First-principles data

Q: What does r²SCAN give for an O atom (bonded to 2 In, 1 Ga and 1 Zn; to 1 In, 1 Ga and 1 Zn without the defect; 2.93 Å from the defect) at an O vacancy (charge 0; the missing O was bonded to 1 Ga and 2 Zn; nearest metals Ga at 1.5 Å, Zn at 1.5 Å, Zn at 2.2 Å, Ga at 3.2 Å and Ga at 3.6 Å) in non-crystalline InGaZnO4 (remark: such values missed their lab check; a learned potential made the glass)?
A: The quadrupole coupling C_Q of ¹⁷O is 2.25 MHz and the field-gradient asymmetry η is 0.86.